First-principles data

At the DFT-r2SCAN level, an O atom (of a hydroxyl; neighbours In at 2.23 Å (which has 5 O), In at 2.26 Å (5 O), Zn at 2.37 Å (4 O); H at 0.966 Å; 0.97 Å from the defect) at interstitial H (charge +1; as a hydroxyl; nearest metals In at 2.7 Å, In at 2.8 Å, Zn at 2.9 Å, In at 3.2 Å and In at 3.6 Å) in amorphous InGaZnO4 with a low mass density of 4.75 g cm⁻³ (remark: such values missed their lab check; a learned potential made the glass; includes a lasting rearrangement of the glass) shows a nuclear quadrupole coupling constant C_Q of ¹⁷O of -6.70 MHz and an electric field gradient asymmetry parameter of 0.43.